We ran PBEsol on a random distribution of Ta on the Hf sublattice of HfN (hafnium(III) nitride) [#225] (24% of Hf sites, equivalent to 12.0 per 100 total lattice sites) and found that its density of states at the Fermi level is 0.31 states/(eV atom).

We ran r2SCAN on Ta hopping along the Rh/TiN coincidence interface (Rh(111) ∥ TiN(111), Ti-terminated) (coincidence-site match of 16:13 surface cells, θ = 13.9°, TiN strain -0.4%, -0.4%) (remark: this method missed its lab check; an idealized interface) and found that its energy of the substitutional Ta above the most stable state of Ta there is 0.00 eV.

When the (Mn_Ga–Fᵢ) defect complex in GaN (gallium mononitride) (charge -1, spin 2, about Cs symmetry, nucleus: Ga with 4 N at 1.94 to 1.96 Å, 3.2 Å from the atom with the most spin) is calculated with HSE06 (remark: the isotropic part lacks core polarization), the principal ⁶⁹Ga hyperfine value (smallest in size) is 15.6 MHz, the principal ⁶⁹Ga hyperfine value (middle in size) is 15.7 MHz and the principal ⁶⁹Ga hyperfine value (largest in size) is 19.2 MHz.

We ran RPBE on OH on clean Au(111) (intact molecule, surface coverage 0.86 nm^-2) (remark: the real surface's reconstruction is left out) and found that its shortest bond from adsorbate O to surface Au is 2.34 Å.

When chromium diffusion by exchange with a vacancy in HfC (hafnium(IV) carbide) [#225] (substitutional on the Hf site, paired with V_Hf) is calculated with RPBE on r2SCAN geometries (remark: not checked against measurements), the solute-vacancy binding energy (positive if they attract) is 1.10 eV.

When gaseous IrCl (name: iridium monochloride) is calculated with G0W0@ωB97X-D3(BJ)//ωB97X-D3(BJ) (remark: not checked against measurements), the binding energy of occupied level 13 (counted from the highest, with levels of like energy grouped) is 13.4 eV, the binding energy of occupied level 14 (counted from the highest, with levels of like energy grouped) is 13.6 eV and the binding energy of occupied level 15 (counted from the highest, with levels of like energy grouped) is 24.4 eV.

When an O atom (bonded to 2 In and 2 Zn at 1.97 to 2.34 Å) in indium zinc oxide (amorphous, 1 In per 3 Zn) (defect-free quenched configuration #5) is calculated with r2SCAN with semicore states (remark: such values missed their lab check; a learned potential made the glass), the quadrupole coupling C_Q of ¹⁷O is -1.98 MHz.

When Cl at the Σ19 (331)[1-10] symmetric tilt grain boundary in fcc Cu (substituting for Cu, 3.59 solute atoms per nm²) is calculated with r2SCAN (remark: the solute changed the boundary's structure), the shortest Cl-Cu distance is 2.35 Å, the shortest Cl-Cl distance is 2.53 Å, the Bader charge of the Cl solute is -0.52 e and the expansion normal to the boundary, relative to the clean one is 0.32 Å.

We ran rev-vdW-DF2 on P in place of one Ru atom in the top plane of the Ru(10-11) surface and found that its height of P above the clean surface's top atoms is -0.13 Å, its displacement of P from the lattice site is 0.13 Å, its distance from P to the nearest Ru is 2.48 Å, its Bader charge of P is -0.33 e and its largest displacement of a host atom is 0.05 Å.

When the band of the Si-O stretch of OH bonded to Hf and Si (one mode per cell) at the reacting site after the step O-HfCl3* + tBuOH → O-HfCl2(OtBu)* + HCl (earlier: HfCl4 binds at O-H and loses Cl as HCl) on Q³ α-cristobalite SiO₂(101) surface (4.9 SiOH nm⁻²) (simulation cell of 1.6 nm²) is calculated with PBEsol (remark: not checked against measurements; the product may have lower forms), the infrared intensity (per cell, field normal to the surface) is 48 km/mol.

We ran HSE06 on r2SCAN geometries on an In atom (bonded to 6 O; to 5 O without the defect; 3.60 Å from the defect) at interstitial H (charge -1; as H on metal; nearest metals Zn at 1.7 Å, In at 1.9 Å, In at 3.1 Å, Zn at 3.2 Å and In at 3.2 Å) in In-Ga-Zn oxide (amorphous, 4:1:1 metal atomic ratio) (remark: such values missed their lab check, which had only other elements; a learned potential made the glass; usually not the lowest form at this charge) and found that its quadrupole coupling C_Q of ¹¹⁵In is -204 MHz.

When an O atom (bonded to 3 In at 2.09 to 2.16 Å) in indium gallium oxide (amorphous, 1 In per 1 Ga) (defect-free quenched configuration #5) is calculated with r2SCAN with semicore states (remark: such values missed their lab check; a learned potential made the glass), the quadrupole coupling C_Q of ¹⁷O is 4.67 MHz.